r2SCAN gives CdSiP2 in I-42d a bulk modulus B0 of 83 GPa. In the lab, CdSiP2 (I-42d) shows a bulk modulus of 97 GPa (chalcopyrite).